First-principles data

Calculations on K$_{5}$AgO$_{2}$Te [P4/mmm] with MACE-MPA-0 (machine-learned potential) yield a C44 of 7.38 GPa, a highest zone-center phonon frequency of the computed cell of 527.7 cm-1, a Poisson's ratio from the Hill-averaged bulk and shear moduli of 0.295, a longitudinal sound speed in the polycrystalline material of 3.689 km/s, a transverse wave speed c$_{T}$ in a polycrystalline solid of 1.988 km/s and an elastic Debye temperature θ$_{D}$ of 210.4 K.
Calculations on Tl$_{2}$SeI$_{4}$ [I4/mmm] with PET-OMAD-S (machine-learned potential) yield a C44 of 4.33 GPa, a Poisson's ratio from the Hill-averaged bulk and shear moduli of 0.300, a longitudinal sound speed in the polycrystalline material of 1.874 km/s, a transverse wave speed c$_{T}$ in a polycrystalline solid of 1.002 km/s and an elastic Debye temperature θ$_{D}$ of 98.64 K.
With MACE-MPA-0 (machine-learned potential), we obtain for the vanadium chromium carbide VCrC [P3m1] a C44 of 83.39 GPa, a Poisson's ratio from the Hill-averaged bulk and shear moduli of 0.320, a longitudinal sound speed in the polycrystalline material of 8.269 km/s, a transverse wave speed c$_{T}$ in a polycrystalline solid of 4.258 km/s and an elastic Debye temperature θ$_{D}$ of 653.1 K.
Calculations on the cadmium lead oxide CdPbO$_{3}$ [R$\bar{3}$] with SevenNet-0 (machine-learned potential) yield a C44 of 26.53 GPa, a Poisson's ratio from the Hill-averaged bulk and shear moduli of 0.357, a longitudinal sound speed in the polycrystalline material of 4.290 km/s, a transverse wave speed c$_{T}$ in a polycrystalline solid of 2.020 km/s and an elastic Debye temperature θ$_{D}$ of 276.1 K.